| Compound | System | Theory | Remark | Result |
|---|---|---|---|---|
| Si/Ti-terminated Ti5Si3(0001) with adsorbed SiI2CH3 | - | rev-vdW-DF2 | the program warned about an electronic state | shortest bond from adsorbate Si to surface Ti 2.56 Å; shortest bond from adsorbate I to surface Ti 2.91 Å; longest C-H bond length within the adsorbate 1.12 Å; C-Si bond length within the adsorbate 1.91 Å; Si-I bond length within the adsorbate 2.61 Å |
| unmodified cobalt (0001) | ordered monolayer of the thiol C6H5F9S (R-SH → RS* + ½ H2, R = 1H,1H,2H,2H-perfluorohexyl) | r²SCAN+rVV10 on rev-vdW-DF2 geometries | not checked against measurements; a small difference, which magnifies errors | reaction energy per added molecule (on going from 2.72 to 3.17 per nm², negative if favourable) -2.5 eV; reaction energy per added molecule (on going from 3.17 to 3.81 per nm², negative if favourable) -2.6 eV |
| amorphous indium zinc oxide with an atomic In:Zn ratio of 1:2 | O atom (bonded to 2 In and 2 Zn; 2.83 Å from the defect) at interstitial H (charge +1; as a hydroxyl; nearest metals Zn at 2.3 Å, Zn at 2.5 Å, In at 2.7 Å, In at 2.7 Å and In at 2.7 Å) | r2SCAN | not checked against measurements; a learned potential made the glass; without the cell's charged background, about 0.2 eV higher per unit of positive charge; with the core hole its sign may differ | initial-state O 1s binding-energy shift (relative to its element's mean in the defect-free film) 0.01 eV; initial-state O 1s binding-energy shift (relative to the same atom without the defect) 0.07 eV |
| cubic diamond (carbon) | Cr at a substitutional site (Cr_C), net spin 2 μB at charge 0 and 1 μB at charge -1 | r2SCAN | - | mass-weighted displacement ΔQ between the charge states (0/-1) 0.18 amu^½ Å; largest displacement of an atom between the charge states (0/-1) 0.01 Å |